DFT results

Mg2PdIn (P4/mmm) was studied in LDA (remark: doubtful: the cell and its end members may not have kept one structure), where its energy of mixing from Pd3In and Mg3In in the Pm-3m structure equals -182.4 meV/atom.